Computed values

compound; system; theory; remark; mean energy of the lowest majority-spin V d level in the conduction band (above the valence band edge) [eV]; bottom of the lowest majority-spin V d level in the conduction band (above the valence band edge) [eV]; top of the lowest majority-spin V d level in the conduction band (above the valence band edge) [eV]; filling of the lowest majority-spin V d level in the conduction band [%]; share on V of the lowest majority-spin V d level in the conduction band [%]
Zn-site-doped ZnO (P63mc, [V]/([V]+[Zn]) = 6.25%, N_V = 2.6×10²¹ cm⁻³); neutral dopants on a regular lattice, r2SCAN cell of the dopant-free crystal, SOC off; r2SCAN; not checked against measurements; 1.37; 1.31; 1.47; 100; 81